Calculated properties

Calculations on a Ga atom (bonded to 4 O; 3.19 Å from the defect) at an O vacancy (charge 0; the missing O was bonded to 2 In and 1 Zn; nearest metals Zn at 1.7 Å, In at 1.8 Å, In at 2.3 Å, Ga at 3.2 Å and Ga at 3.2 Å) in InGaZnO4 (amorphous, quench rate = 270 K/ps) with DFT-r2SCAN (remark: not checked against measurements; a learned potential made the glass; with the core hole its sign may differ) yield an initial-state Ga 1s binding-energy shift (relative to its element's mean in the defect-free film) of -0.07 eV and an initial-state Ga 1s binding-energy shift (relative to the same atom without the defect) of -0.07 eV.